Computed values

According to r2SCAN+rVV10 with HSE06 band edges, P63mc CdS(10-10) on I4/m Ga2Te5(100) has a valence-band offset (CdS minus Ga2Te5) of -0.414 eV and a conduction-band offset (CdS minus Ga2Te5) of 0.282 eV.
At the r2SCAN+rVV10 with HSE06 band edges level, Mg2Si(111) on top of MnPS3(001) shows a valence-band offset (Mg2Si minus MnPS3) of 1.80 eV and a conduction-band offset (Mg2Si minus MnPS3) of -0.650 eV.
According to r2SCAN+rVV10 with HSE06 band edges, I-42d SiO2(101) on Cmc21 Si2N2O(010) has a valence-band offset (SiO2 minus Si2N2O) of -1.54 eV and a conduction-band offset (SiO2 minus Si2N2O) of -0.359 eV.
At the r2SCAN+rVV10 with HSE06 band edges level, LiF(100) on top of AgCoO2(0001) shows a valence-band offset (LiF minus AgCoO2) of -5.03 eV and a conduction-band offset (LiF minus AgCoO2) of 4.03 eV.